Ti on the Ni site at the (101) twin boundary in MnP-type NiSi, substitutional at a Ni site 1.0 Å from the GB plane, one solute per 1.01 nm² / r²SCAN (remark: not checked against measurements) / E_seg relative to a substitutional site in bulk NiSi (negative if bound): -1.22 eV